{"formula": "CaGdMg2", "sg": "Fm-3m", "xc": "PBE", "formation energy [eV per atom]": -0.1}
{"formula": "Ti3Mn3GeAs2", "sg": "P-62m", "xc": "r2SCAN", "volume [Å³ per atom]": 15}
{"formula": "NiAs2O4", "sg": "P42/mbc", "xc": "r2SCAN", "volume [Å³ per atom]": 14}
{"formula": "K4SrU3O12", "sg": "Im-3m, #229", "xc": "r2SCAN", "formation energy [eV per atom]": -3.0}
{"formula": "YCuSn", "sg": "P6_3mc, #186", "xc": "PBE", "formation energy [eV per atom]": -0.6}
{"formula": "Co2(SO4)2(OH)·H2O", "sg": "P1", "xc": "r2SCAN+U", "density [g/cm³]": 3.35, "energy above competing phases [meV/atom]": 35}
{"formula": "Cs3SbTe4", "sg": "I-43m, #217", "xc": "r2SCAN+rVV10", "formation energy [eV per atom]": -0.8}
{"formula": "Ag3Ga", "sg": "P63/mmc", "xc": "r2SCAN", "theoretical band gap [eV]": 0.0}
{"formula": "Li2EuYbH6", "sg": "P4/mmm, #123", "xc": "r2SCAN", "bulk modulus [GPa]": 52}
{"formula": "Li2MgF4", "sg": "Cmmm, #65", "case": "without spin polarization", "xc": "r2SCAN+rVV10", "formation energy [eV per atom]": -3.4}
{"formula": "BiBO3", "sg": "R-3c", "xc": "r2SCAN+rVV10", "density [g/cm³]": 6.88, "energy above competing phases [meV/atom]": 27, "cohesive energy [eV/atom]": 5.46}
{"formula": "GdPdP", "sg": "P6_3/mmc, #194", "xc": "r2SCAN", "net magnetic moment [μB per atom]": 2.4}
{"formula": "LaAlMo2O6", "sg": "C2/m, #12", "xc": "r2SCAN", "largest atomic moment [μB]": 1.01, "magnetisation [T]": 0.00, "lead of parallel spins over the best other order [meV per magnetic atom]": -234}
{"formula": "CsPbO(CO3)", "sg": "P1, #1", "xc": "r2SCAN", "volume [Å³ per atom]": 18}
{"formula": "Cu(OH)F", "sg": "P212121", "xc": "r2SCAN", "formation energy [eV per atom]": -1.3}
{"formula": "CsTl4Br5", "sg": "P4/mmm, #123", "xc": "r2SCAN+rVV10", "formation energy [eV per atom]": -1.2}